FePd3Cu in Cmcm, (001) surface, 7.7 Å film by WC (remark: doubtful: it includes the strain energy of another functional's geometry) -> surface energy 2.0 J/m²
(110)-oriented Cu2Pd3W surface in P4/mmm, film 5.9 angstroms in thickness by GAM (remark: doubtful: it includes the strain energy of another functional's geometry) -> surface energy 1.8 J/m²
(010)-oriented ZnLiNaSe2 surface in C2/m, film 4.0 angstroms in thickness by HSE -> surface energy 0.4 J/m²
(100)-oriented NiBaO2 surface in Cmcm, film 8.4 angstroms in thickness by GGA-PBEsol -> surface energy 1.2 J/m²
(110)-oriented Sn2ZnAg6 surface in Immm, film 11.4 angstroms in thickness by HSE (remark: doubtful: it includes the strain energy of another functional's geometry) -> surface energy 0.4 J/m²
(11-20)-oriented Sc2SbSe surface in R-3m, film 9.9 angstroms in thickness by GGA-PBEsol -> surface energy 1.0 J/m²
(001)-oriented PtCaGe surface in P21/c, film 10.5 angstroms in thickness by HSE (remark: doubtful: it includes the strain energy of another functional's geometry) -> surface energy 1.4 J/m²
(101)-oriented In2BaTe4 surface in P4/nbm, film 5.4 angstroms in thickness by r²SCAN -> surface energy 0.2 J/m²
(110)-oriented Sn2InTe4 surface in I-42d, film 7.4 angstroms in thickness by WC (remark: doubtful: it includes the strain energy of another functional's geometry) -> surface energy 0.3 J/m²
(101)-oriented Pb2AlTi5 surface in I4/mcm, film 6.9 angstroms in thickness by HISS (remark: doubtful: it includes the strain energy of another functional's geometry) -> surface energy 1.6 J/m²
(10-10)-oriented Zn6Y2Ge3 surface in P-62m, film 6.5 angstroms in thickness by HSE (remark: doubtful: it includes the strain energy of another functional's geometry) -> surface energy 1.1 J/m²
SrRuFeO6 in P312, (11-20) surface, 7.6 Å film by r²SCAN -> surface energy 0.7 J/m²
PdGa in P213, (001) surface, 14.6 Å film by GGA-PBEsol -> surface energy 1.3 J/m²
(010)-oriented SrS2 surface in C2/c, film 4.5 angstroms in thickness by HSE -> surface energy 0.6 J/m²
(10-10)-oriented Cd6S2Se3Te surface in P31m, film 12.9 angstroms in thickness by MACE-MPA-0 (machine-learned potential) -> surface energy 0.2 J/m²
SrIn2Bi in Pmmn, (100) surface, 9.7 Å film by GGA-PBEsol -> surface energy 0.5 J/m²